DFT results

| Crystal | Symmetry | System | Theory | Remark | Average electron effective mass [mₑ] |
|---|---|---|---|---|---|
| Tl2ClBr | P4mm | - | DFT (LDA) | doubtful | 0.16 |
| rhombohedral Cd5S3Se2 | No. 160 | - | DFT (LDA) | - | 0.09 |
| β-Sn3N4 | No. 176 | - | mBJ | - | 0.16 |
| B1 LiCl | - | at 3 GPa | mBJ | - | 0.50 |
| GeTiO4 | Cmmm | on the lattice of GeSiO4 | DFT-PBE | - | 0.66 |
| orthorhombic ZrO2 | No. 60 | +6.75% shear strain between [100] and [001] | DFT-PBEsol | - | 1.17 |
| monoclinic W4Se5Te3 | No. 8 | - | rVV10 | doubtful | 0.42 |
| Mg3Zn5O8 | Imm2 | -0.75% biaxial strain in the (010) plane | DFT-PBE | - | 0.25 |
| orthorhombic SrCaC2O6 | No. 26 | +2.25% biaxial strain in the (001) plane | DFT (LDA) | - | 1.21 |
| monoclinic SnGe3Si2N8 | No. 6 | - | DFT-PBEsol | - | 0.31 |
| Na2OsO4 | P-62m | - | GLLB-SC | - | 8.55 |
| monoclinic Zn2Sn2P3As | No. 5 | -1% biaxial strain in the (010) plane | GLLB-SC | - | 0.08 |
| orthorhombic CdHg2Zn2S5 | No. 44 | - | mBJ | - | 0.23 |
| orthorhombic Sr2SnS4 | No. 40 | - | GLLB-SC | - | 0.59 |
| tetragonal BaCaTi2O6 | No. 121 | - | PBE+U | - | 1.64 |
| orthorhombic Ag5PS4Cl2 | No. 38 | -1.6% biaxial strain in the (010) plane | DFT-PBE | - | 0.23 |
| trigonal CdZnS2 | No. 156 | - | PBE+D3+U | - | 0.16 |
| Hf3Zr2S10 | - | 2D slab | RPBE | doubtful | 0.52 |
| rhombohedral Cd4S3Se | No. 160 | +2% biaxial strain in the (0001) plane | DFT-PBE | - | 0.09 |
| cubic perovskite CsCdBr3 | - | - | DFT-r2SCAN | - | 0.19 |
| tetragonal ZnSnO2 | No. 99 | - | revPBE+D3(BJ) | doubtful | 0.32 |
| trigonal W4Se7Te | No. 156 | +3% biaxial strain in the (0001) plane, other dimensions held | PBE+D3(BJ) | - | 0.45 |
| rhombohedral SrHfO2 | No. 160 | - | DFT-PBE | doubtful | 0.91 |
| H2Mg2SiO5 | Imm2 | - | DFT-r2SCAN | - | 0.47 |